GLLB-SC predicts that Be4CsAs3 [P4/mmm] (+3% [001] uniaxial strain, lateral dimensions fixed) has a calculated smallest direct gap of 1.519 eV.